Calculated properties

Cu on Al's site in Ti2AlN (P63/mmc) was studied in optB86b-vdW on r2SCAN geometries (remark: not checked against measurements), where its dissolution energy of Cu with elemental bulk Cu and Al as reference states equals 1.02 eV.
Within ωB97M-V/SMD//B3LYP-D4 with 12 explicit outer waters and a learned potential's vibrations, the aqueous conversion of [HfCl4(H2O)2] (octahedral, singlet) to [HfCl4(H2O)3] (pentagonal bipyramidal, singlet) (H₂O(l) used to balance the equation) (remark: not checked against measurements; unsure by about 10 kJ/mol) is found to have a change in standard Gibbs free energy at 25 °C of 13.0 kJ/mol.
Within r2SCAN with semicore states, an O atom (bonded to 4 Zn at 1.88 to 2.00 Å) in a-In–Ga–Zn–O with cation ratio In:Ga:Zn = 1:3:6 (defect-free, melt-quenched sample 4) (remark: such values missed their lab check; a learned potential made the glass) is found to have a ¹⁷O quadrupolar coupling constant C_Q of -2.26 MHz.
a free-standing (011) slab of polar orthorhombic (Pca21) HfO$_2$ with 8 cation layers (polar axis along c, under -1.5% biaxial strain, clean surfaces labeled by the as-cut polarization) was studied in r2SCAN+rVV10 (remark: not checked against measurements; the film left that phase as it relaxed, and what it became depends on the search), where its effective coordination number (ECoN) of cation layer 1 from the positive polar face equals 5.7, its effective coordination number (ECoN) of cation layer 2 from the positive polar face equals 6.6, its effective coordination number (ECoN) of cation layer 3 from the positive polar face equals 6.5, its effective coordination number (ECoN) of cation layer 4 from the positive polar face equals 6.5, its effective coordination number (ECoN) of cation layer 5 from the positive polar face equals 6.5 and its effective coordination number (ECoN) of cation layer 6 from the positive polar face equals 6.5.
Within PBEsol + Landauer transport, the asymmetric 54.0° grain boundary (-2 -11 8)/(-4 -1 2) (Σ63) in bcc Mo (remark: the same calculation in r2SCAN missed its lab check) is found to have an area-specific resistance of 0.797 fΩ m², a mean electron reflection probability for incidence from the (-2 -11 8) grain of 49.2 %, a mean electron reflection probability for incidence from the (-4 -1 2) grain of 50.3 % and an areal Landauer conductance of 0.6237 ×10¹⁵ S/m².
Ta(HBr)N adsorbed on N-terminated ε-TaN(10-11) was studied in rev-vdW-DF2, where its shortest Ta–N bond length between adsorbate and surface equals 2.17 Å, its d$_{min}$(Ta_ads-Ta_surf) equals 2.67 Å, its shortest N–Ta bond length between adsorbate and surface equals 2.07 Å, its Ta-Br bond length of the adsorbed species equals 2.81 Å, its Br-H bond length of the adsorbed species equals 1.46 Å and its Ta-N bond length of the adsorbed species equals 1.89 Å.
The Ti interstitial in alpha-gallium(III) oxide (R-3c) was studied in r2SCAN with HSE06 band edges + a hydrogenic model with r2SCAN's band mass (remark: a lower state may be missing; not converged with the cell's size; less sure for a partly filled d or f shell; the host's gap may be too narrow), where its (2+/+) defect level above the top of the valence band equals 4.57 eV, its (2+/+) defect level below the bottom of the conduction band equals 0.07 eV, its (+/0) defect level above the top of the valence band equals 4.62 eV and its (+/0) defect level below the bottom of the conduction band equals 0.02 eV.
Within ωB97M-V//ωB97X-D3(BJ), the gas-phase dissociative ionization e⁻ + SiMe(OH)3 → SiMe(OH)2⁺ + OH + 2 e⁻ (remark: not checked against measurements) is found to have a thermodynamic threshold energy at 0 K of 12.04 eV.
Within scalar-relativistic MP2, an isolated pair of neutral Li and Ti atoms (lowest electronic state found, relative to the separate atoms) (remark: not checked against measurements) is found to have an interatomic potential energy U(r) at r = 0.07 Å of 8449.4 eV, an interatomic potential energy U(r) at r = 0.1 Å of 5010.0 eV, an interatomic potential energy U(r) at r = 0.125 Å of 3537.7 eV, an interatomic potential energy U(r) at r = 0.15 Å of 2630.0 eV, an interatomic potential energy U(r) at r = 0.2 Å of 1595.1 eV and an interatomic potential energy U(r) at r = 0.25 Å of 1029.8 eV.
vacant O site in a stack of non-crystalline Al$_2$O$_3$ between TaN(001) contacts with 4.8×10¹⁴ more O atoms per cm² (distance to the outermost electrode plane 2.0 Å, interface 2, neighbours: 1 Al, 1 Ta, sheet density 8.0×10¹³ cm⁻²) was studied in LAK (remark: one site in one model; only metastable here; includes a wider rearrangement of the stack; only its sign was checked against measurements), where its change in n-type Schottky barrier height, ΔSBH_n (positive with rising EWF) equals 0.06 eV.
Within DFT (PBEsol), Cu_Al at the 60° 1/2⟨110⟩ dislocation in aluminum (Al) (Fm-3m) (b = 1/2⟨110⟩, line direction ⟨110⟩, slip plane (111), defect spacing of 8.5 Å along the line) is found to have a shortest interatomic distance to Cu in the bulk crystal of 2.79 Å and a net charge on the copper atom from Löwdin population analysis, in the bulk of 0.82 e.
a pair of neutral Ca and Zr atoms in vacuum (collision: head-on, energy: CM frame, electronic state: lowest found) was studied in scalar-relativistic MP2 (remark: not checked against measurements; less sure, as one determinant describes the pair poorly), where its minimum approach distance at an energy of 1 eV equals 2.338 Å.
Ni(dmap)2 adsorbed on Si-terminated NiSi2(111) (dmap: 1-dimethylamino-2-propoxide) was studied in detailed balance with unit sticking on r2SCAN+rVV10//rev-vdW-DF2 (remark: the same calculation in rev-vdW-DF2 missed its lab check on binding energies), where its desorption rate constant at 200 °C, log10(k/s⁻¹) equals 1.2, its desorption rate constant at 300 °C, log10(k/s⁻¹) equals 4.1 and its desorption rate constant at 400 °C, log10(k/s⁻¹) equals 6.2.
Within DFT-LDA, the polar Pca2₁ phase of HfO$_2$ with 6.25 cat.% Y and compensating vacancies on 1.56% of O sites, the Y filling adjacent cation planes perpendicular to b in turn (supercell of Hf$_{30}$Y$_2$O$_{63}$, σ$_{ij}$ = 0 for all components) (remark: not checked against measurements) is found to have a theoretical band gap (counting any defect levels) of 3.42 eV.
Within CCSD(T)//ωB97X-D3(BJ), the gas-phase ion-pair formation e⁻ + InMeI → InMe⁺ + I⁻ + e⁻ (remark: not checked against measurements) is found to have a thermodynamic threshold energy at 0 K of 6.04 eV.
a pair of neutral Cl and Cu atoms in vacuum (lowest of the calculated electronic states) was studied in scalar-relativistic r2SCAN, where its energy of the highest occupied orbital at an internuclear distance of 1.1 Å equals -7.20 eV, its energy of the highest occupied orbital at an internuclear distance of 1.2 Å equals -6.86 eV, its energy of the highest occupied orbital at an internuclear distance of 1.3 Å equals -6.61 eV, its energy of the highest occupied orbital at an internuclear distance of 1.4 Å equals -6.43 eV, its energy of the highest occupied orbital at an internuclear distance of 1.5 Å equals -6.31 eV and its energy of the highest occupied orbital at an internuclear distance of 1.6 Å equals -6.22 eV.